compound	symmetry	experimental value	functional	result
tetragonal NaZnSi	P4/nmm	-	r2SCAN	volume 19.6 Å³/atom
δ-AuSn	-	superconducting temperature = 1.25 K (B8_1)	isotropic Eliashberg theory in r2SCAN	isotropic Migdal–Eliashberg critical temperature 0.7 K
cubic antiperovskite lithium oxide chloride	-	-	r2SCAN+rVV10	lithium quadrupole asymmetry parameter 0.00; ⁷Li quadrupolar coupling constant 0.615 MHz
rhombohedral BiCdO3	R3	-	vdW-DF3-opt2	formation energy -1.18 eV atom⁻¹